Calculated properties

Task: estimate the AM05 result for tetragonal TaNiGa2 (P4/mmm).
Answer: volume per atom 14.0 Å^3/atom

Q: What does DFT-HSE06 give for Nb5MoSn2 (P-4m2)?
A: The mean density of states in a window of roughly ±0.2 eV centred on EF is 0.685 states/eV per atom.

Task: estimate the DFT-HSE06 result for tetragonal Cs2FeF5 (P4/mmm) (on the lattice of Rb2FeF5).
Answer: magnetic moment 0.00 μB per atom

Q: What does DFT-r2SCAN give for tetragonal MoAl4 (I4/m) (remark: doubtful: the cell is unstable against strain in DFT)?
A: The C11 is 130.1 GPa, the C12 is 176.6 GPa, the C13 is 96.40 GPa, the C33 is 211.5 GPa and the C44 is 55.01 GPa.